Simulation summary

| crystal | system | method | remark | gain of s electrons in the atom's sphere (relative to the same atom without the defect) |
|---|---|---|---|---|
| amorphous In-Ga-Zn-O (In:Ga:Zn = 1:4:1) | In atom (with a share of the trapped electrons; neighbours O at 2.13, 2.19 and 2.21 Å; nearest metal Ga at 2.80 Å; 4.32 Å from the defect) at interstitial H (charge -1; as a hydroxyl; nearest metals Ga at 2.3 Å, Zn at 2.6 Å, Ga at 2.6 Å, In at 2.8 Å and Zn at 2.9 Å) | DFT-r2SCAN | a learned potential made the glass; metals trap two of the electrons, and in HSE06 such forms are almost never as stable as charge +1; includes a lasting rearrangement of the glass | 0.22 |
| amorphous In-Zn oxide (In:Zn = 1:2) | Zn atom (with a share of the trapped electrons; neighbours O at 1.92, 1.98 and 2.10 Å; nearest metal Zn at 2.39 Å; 1.83 Å from the defect) at an O vacancy (charge 0; the missing O was bonded to 1 In and 3 Zn; nearest metals Zn at 1.7 Å, Zn at 1.8 Å, In at 2.2 Å, Zn at 2.7 Å and In at 3.0 Å) | DFT-r2SCAN | a learned potential made the glass; it may ionize in a larger cell; includes a lasting rearrangement of the glass | 0.07 |
| amorphous In-Ga-Zn-O (In:Ga:Zn = 1:1:2) | Zn atom (with a share of the trapped electrons; neighbours O at 1.98, 2.00 and 2.22 Å; nearest metal In at 2.67 Å; 1.42 Å from the defect) at an O vacancy with one H 3.7 Å away (charge -1; as H on metal; the missing O was bonded to 2 Ga and 1 Zn; the metals nearest to the vacant site are Zn at 1.4 Å, In at 1.9 Å, Zn at 2.3 Å, Ga at 3.0 Å and Zn at 3.3 Å) | DFT-r2SCAN | a learned potential made the glass; metals trap two of the electrons, and in HSE06 such forms are almost never as stable as charge +1 | 0.06 |
| amorphous In-Zn oxide (In:Zn = 1:3) | Zn atom (with a share of the trapped electrons; neighbours O at 1.94, 2.08 and 2.11 Å; nearest metal Zn at 2.45 Å; 2.38 Å from the defect) at interstitial H (charge -1; as a hydroxyl; nearest metals Zn at 2.4 Å, Zn at 2.4 Å, Zn at 2.7 Å, Zn at 2.8 Å and Zn at 2.9 Å) | DFT-r2SCAN | a learned potential made the glass; it may ionize in a larger cell; metals trap two of the electrons, and in HSE06 such forms are almost never as stable as charge +1; includes a lasting rearrangement of the glass | 0.06 |
| amorphous In-Ga-Zn-O (In:Ga:Zn = 5:1:3) | Ga atom (with a share of the trapped electrons; neighbours O at 1.87, 1.88 and 1.93 Å; nearest metal Zn at 2.46 Å; 1.42 Å from the defect) at an O vacancy (charge 0; the missing O was bonded to 1 In, 1 Ga and 1 Zn; nearest metals Ga at 1.4 Å, Zn at 1.6 Å, In at 2.1 Å, Zn at 3.3 Å and Zn at 3.4 Å) | DFT-r2SCAN | a learned potential made the glass | 0.09 |
| amorphous In-Ga-Zn-O (In:Ga:Zn = 1:2:1) | Ga atom (with a share of the trapped electrons; neighbours O at 1.92, 1.92 and 1.99 Å; nearest metal Zn at 2.44 Å; 1.73 Å from the defect) at an O vacancy holding one H (charge -1; as H on metal; the missing O was bonded to 2 In and 1 Ga; nearest metals Zn at 1.6 Å, Ga at 1.7 Å, In at 2.3 Å, In at 2.5 Å and In at 3.7 Å) | DFT-r2SCAN | a learned potential made the glass; metals trap two of the electrons, and in HSE06 such forms are almost never as stable as charge +1 | 0.14 |